First-principles data

Task: estimate the r²SCAN result for an O atom (bonded to 2 In and 1 Ga; 3.24 Å from the defect) at interstitial H (charge -1; as H on metal; nearest metals Ga at 1.7 Å, Ga at 1.8 Å, Ga at 2.6 Å, Zn at 2.7 Å and In at 3.1 Å) in In-Ga-Zn oxide (amorphous, 1:4:1 metal atomic ratio) (remark: not checked against measurements; a learned potential made the glass; usually not the lowest form at this charge; without the cell's charged background, about 0.2 eV higher per unit of positive charge; with the core hole its sign may differ).
Answer: ΔE_B(O 1s, initial state) with respect to the pristine-film O average -0.20 eV and initial-state chemical shift of the O 1s XPS binding energy from the same atom's defect-free value -0.15 eV

Q: What does r²SCAN give for an O atom (bonded to 2 In and 2 Zn; 3.25 Å from the defect) at an O vacancy (charge 0; the missing O was bonded to 1 In, 1 Ga and 1 Zn; nearest metals Zn at 1.5 Å, Ga at 1.7 Å, In at 2.5 Å, In at 3.1 Å and Ga at 3.4 Å) in In-Ga-Zn oxide (amorphous, 3:2:1 metal atomic ratio) (remark: such values missed their lab check; a learned potential made the glass)?
A: The C_Q (e²qQ/h) of ¹⁷O is -1.78 MHz and the EFG tensor asymmetry is 0.54.